DFT results

HSE06 gives a 2D sheet of As5P (remark: doubtful) an electron affinity of 3.55 eV.

OFR2 gives trigonal platinum ditelluride (PtTe2) (P-3m1) a density of states within about 0.2 eV of the Fermi level of 0.420 states/eV per atom and a mean Fermi velocity of 5.158 10⁵ m/s.